Computed values

AgCd2AlTe4 (I-42m) (biaxially strained by -1.5% in the (001) plane) was studied in HSE06, where its lowest optical phonon at the zone centre (negative if imaginary) equals 35.22 cm⁻¹. Within SevenNet-0 (machine-learned potential), K2ZnO2 (I4/mmm) is found to have a lowest optical phonon at the zone centre (negative if imaginary) of 78.48 cm⁻¹.